{"formula": "ZB InP", "case": "carriers: electrons", "xc": "a model fitted to full electron-phonon transport (PBEsol, on bands fitted to HSE06's)", "optimized power factor S²σ for electron doping (directional mean, model calibrated on full matrix elements) [μW/(cm K²)]": 14}